{"compound": "Cu2TiS3", "space_group": "C2/m", "method": "r2SCAN", "∂E_g/∂p [meV/GPa]": -16.5, "computed bandgap volume deformation potential α_V [eV]": 0.98, "computed direct band gap deformation potential ∂E_g,dir/∂ln V [eV]": 0.68, "bulk modulus under hydrostatic loading [GPa]": 59.3}
{"compound": "C24H24MnN6O8S2", "space_group": "P-1", "method": "r2SCAN+rVV10", "∂E_g/∂p [meV/GPa]": -158, "computed bandgap volume deformation potential α_V [eV]": 3.12, "computed direct band gap deformation potential ∂E_g,dir/∂ln V [eV]": 2.40, "fractional change in magnetic moment per fractional change in volume": -0.01, "bulk modulus under hydrostatic loading [GPa]": 19.8}
{"compound": "CuZnPdO4", "space_group": "Imma", "method": "r2SCAN", "∂E_g/∂p [meV/GPa]": -5.3, "computed bandgap volume deformation potential α_V [eV]": 0.89, "computed direct band gap deformation potential ∂E_g,dir/∂ln V [eV]": 0.52, "fractional change in magnetic moment per fractional change in volume": 0.02, "bulk modulus under hydrostatic loading [GPa]": 168}
{"compound": "K4Na2Si6O15", "space_group": "C2/c", "method": "r2SCAN", "∂E_g/∂p [meV/GPa]": 92.5, "computed bandgap volume deformation potential α_V [eV]": -3.99, "computed direct band gap deformation potential ∂E_g,dir/∂ln V [eV]": -4.19, "bulk modulus under hydrostatic loading [GPa]": 43.2}